bare (1̄11) surface of monoclinic HfO₂, C atom (bonded to 3 H and N; one of 2 alike) of intact adsorbed HNMe2, adsorption density 0.76 nm⁻² / r²SCAN ΔSCF on r²SCAN+rVV10 geometries (remark: not checked against measurements) / carbon 1s core-electron binding-energy shift relative to C bonded to 3 H and N in gaseous HNMe2 -0.08 eV / initial-state part of the C 1s shift (relative to C bonded to 3 H and N in gaseous HNMe2) 1.18 eV / final-state (screening) part of the C 1s shift (relative to C bonded to 3 H and N in gaseous HNMe2) -1.26 eV
hydroxylated α-Al₂O₃(0001) slab carrying 15.3 bridging OH groups per square nanometer of surface, C atom (in C4H10O2Si; bonded to 3 H and C; one of 2 alike) of the adsorbed product of the step O-H* + O-Si(OEt)3* → (O)2Si(OEt)2* + EtOH (earlier: Si(OEt)4 binds at O-H and loses OEt as EtOH), adsorption density 0.73 nm⁻² / r²SCAN ΔSCF on r²SCAN+rVV10 geometries (remark: not checked against measurements; the product may have lower forms) / C 1s CLS referenced to C bonded to 3 H and C in the free Si(OEt)4 molecule -0.99 eV / initial-state part of the C 1s shift (relative to C bonded to 3 H and C in gaseous Si(OEt)4) -0.29 eV / final-state (screening) part of the C 1s shift (relative to C bonded to 3 H and C in gaseous Si(OEt)4) -0.70 eV
α-cristobalite SiO2(101) with 4.9 single silanols per nm², C atom (bonded to 3 H and C; one of 6 alike) of intact adsorbed Al(NEt2)3, coverage 0.61 per nm² / r²SCAN ΔSCF on r²SCAN+rVV10 geometries (remark: not checked against measurements; at best metastable, as a reacted form is lower) / core-level C 1s binding-energy shift (relative to C bonded to 3 H and C in gaseous Al(NEt2)3) -0.21 eV / initial-state part of the C 1s shift (relative to C bonded to 3 H and C in gaseous Al(NEt2)3) 0.38 eV / final-state (screening) part of the C 1s shift (relative to C bonded to 3 H and C in gaseous Al(NEt2)3) -0.59 eV